Simulation summary

## a single Cu adatom on Pt(111) with a quarter monolayer of I
DFT-PBEsol results
remark: the added element's arrangement is assumed
adatom–I bond length (shortest) at the most stable site: 2.53 angstrom
height above the topmost atom of the clean surface at the most stable adsorption site: -0.22 angstrom
net Bader charge at the lowest-energy adsorption site: 0.33 e
magnitude of the adatom's Hirshfeld magnetic moment (spin only) at the lowest-energy site: 0.00 Bohr magnetons